Within r²SCAN, Zr₃Tc₃SiP₂ [P-62m] is found to have a density ρ of 7.78 g/cm^3, a ΔE vs. competing phases of -58 meV/atom, a cohesion energy of 6.41 eV per atom and a density of states at the Fermi level of 0.30 per eV per atom.
InSiS₃ [R-3] was studied in r²SCAN+rVV10, where its hole self-trapping energy equals 0.11 eV and its ε_STH − ε_VBM equals 0.54 eV.